Calculated properties

Compound	Symmetry	Case	Theory	Result
BaCaSn₂O₆	Fm3̄m	-	rigid-ion Morse (force field)	Voigt–Reuss–Hill shear modulus 93.43 GPa; VRH-averaged elastic modulus E 233.6 GPa; elastic stiffness coefficient c11 286.9 GPa; elastic stiffness coefficient c12 90.35 GPa; elastic stiffness coefficient c44 90.35 GPa; Poisson's ratio from the Hill-averaged bulk and shear moduli 0.250
cotunnite-type CaF₂	-	uniaxial strain ∥ [010]: -3%	GGA-PBEsol	reciprocal of the direction-averaged inverse hole effective mass 2.147 mₑ; E_strain 3.883 meV/atom; uniaxial stress (tension positive) -3.059 GPa